First-principles data

When Ruddlesden-Popper Ba2SnO4 (space group I4/mmm) (+2% uniaxial strain along [110], other dimensions held) is calculated with HSE06, the mean NN distance is 2.237 Å, the minimum first-shell distance around Sn is 2.057 Å and the maximum distance from Sn to its first-shell neighbors is 2.098 Å.
When Sn5S2Te3 (space group R-3m) (at the lattice parameters of Pb5S2Te3) is calculated with r2SCAN, the mean NN distance is 3.114 Å and the mean distance d_avg of the 6 nearest atoms from the Sn site is 3.157 Å.
When NiSiS2Se (space group C2/m) (on the lattice of PdSiS2Se) is calculated with rev-vdW-DF2, the mean NN distance is 2.205 Å and the mean distance d_avg of the 4 nearest atoms from the Ni site is 2.285 Å.
When TaNTe (space group P4/nmm) (at the lattice parameters of UNTe) is calculated with rVV10, the mean NN distance is 2.539 Å and the mean distance d_avg of the 4 nearest atoms from the Ta site is 2.152 Å.
We ran HSE06 on AuAlTiSe4 (space group I-4) (on the lattice of AgAlTiSe4) and found that its mean NN distance is 2.434 Å and its mean distance d_avg of the 4 nearest atoms from the Au site is 2.634 Å.
We ran PBEsol on Al5Co (space group P-3m1) (at the lattice parameters of PtAl5) and found that its mean NN distance is 2.669 Å and its mean distance d_avg of the 12 nearest atoms from the Co site is 2.669 Å.
We ran HSE06+D3 on Bi2OS2 (space group P4/nmm) (biaxially strained by -2.25% in the (001) plane, cell otherwise fixed) and found that its mean NN distance is 2.465 Å, its minimum first-shell distance around O is 2.303 Å and its maximum distance from O to its first-shell neighbors is 2.303 Å.
We ran HSE06 on TaRb3Te4 (space group I-43m) (biaxially strained by +3.6% in the (001) plane, cell otherwise fixed) and found that its mean NN distance is 3.035 Å, its minimum first-shell distance around Te is 2.619 Å and its maximum distance from Te to its first-shell neighbors is 2.619 Å.
We ran PBEsol on Ni3CuIn2 (space group P3m1) (on the lattice of Au3CuIn2) and found that its mean NN distance is 2.507 Å.
When ZrNi2Cd3 (space group P6/mmm) (on the lattice of ZrNi2Zn3) is calculated with r2SCAN, the mean NN distance is 2.517 Å and the mean distance d_avg of the 8 nearest atoms from the Cd site is 2.460 Å.
When Mn2TiTe6 (space group C2/m) (shear strain of +1.5% between the [010] and [001] directions) is calculated with rev-vdW-DF2, the mean NN distance is 2.661 Å, the minimum first-shell distance around Te is 2.648 Å and the maximum distance from Te to its first-shell neighbors is 2.768 Å.
When Al4CuCo2Pt (space group R-3m) (at the lattice parameters of NiCo2CuAl4) is calculated with r2SCAN, the mean NN distance is 2.444 Å and the mean distance d_avg of the 8 nearest atoms from the Pt site is 2.516 Å.
When CuFe2Ba3O8 (space group Pmmm) (at the lattice parameters of Sr3Fe2CuO8) is calculated with r2SCAN, the mean NN distance is 2.070 Å and the mean distance between the Ba site and its first-shell neighbors is 2.705 Å.
When Zr3Pb2O8 (space group C2/m) (at the lattice parameters of Ca2Zr3O8) is calculated with r2SCAN, the mean NN distance is 2.104 Å and the mean distance d_avg of the 6 nearest atoms from the Pb site is 2.487 Å.
When AgSmSe2 (space group R-3m) (on the lattice of NaSmSe2) is calculated with PBEsol, the mean NN distance is 2.959 Å and the mean distance d_avg of the 6 nearest atoms from the Ag site is 2.953 Å.
When Li4NCl (space group R-3m) (+3% biaxial strain in the (10-10) plane, other dimensions held) is calculated with PBEsol, the mean NN distance is 2.086 Å, the minimum first-shell distance around Li is 1.935 Å and the maximum distance from Li to its first-shell neighbors is 2.164 Å.
We ran r2SCAN on TaMo3C2N2 (space group R-3m) (at the lattice parameters of Zr3TaC2N2) and found that its mean NN distance is 2.225 Å and its mean distance d_avg of the 6 nearest atoms from the Mo site is 2.295 Å.
We ran r2SCAN on AlZn2Au4 (space group I4/mmm) (biaxially strained by +2.4% in the (001) plane, cell otherwise fixed) and found that its mean NN distance is 2.733 Å, its minimum first-shell distance around Zn is 2.733 Å and its maximum distance from Zn to its first-shell neighbors is 2.733 Å.
We ran r2SCAN+rVV10 on Cr2Br7Cl (space group Cm) (at the lattice parameters of Mo2Br7Cl) and found that its mean NN distance is 2.435 Å and its mean distance d_avg of the 7 nearest atoms from the Cr site is 2.590 Å.
We ran r2SCAN on Hg3Se2Te (space group P31m) (at the lattice parameters of Cd3Se2Te) and found that its mean NN distance is 2.689 Å and its mean distance d_avg of the 4 nearest atoms from the Hg site is 2.721 Å.
We ran r2SCAN on In2Al5As6Sb (space group R3m) (+1.5% uniaxial strain along [1-100], other dimensions held) and found that its mean NN distance is 2.511 Å, its minimum first-shell distance around Sb is 2.653 Å and its maximum distance from Sb to its first-shell neighbors is 2.715 Å.
We ran HSE06 on YTaN2O (space group P4mm) (on the lattice of LaTaN2O) and found that its mean NN distance is 2.036 Å and its mean distance d_avg of the 4 nearest atoms from the Y site is 2.337 Å.
We ran r2SCAN+rVV10 on Ti4Se3Te5 (space group Cm) (at the lattice parameters of Mo4Se3Te5) and found that its mean NN distance is 2.611 Å and its mean distance d_avg of the 6 nearest atoms from the Ti site is 2.666 Å.
When GaRh6Mo (space group P4/mmm) (uniaxial strain ∥ [100]: +2.4%, transverse dimensions constant) is calculated with r2SCAN, the mean NN distance is 2.684 Å, the minimum first-shell distance around Rh is 2.669 Å and the maximum distance from Rh to its first-shell neighbors is 2.818 Å.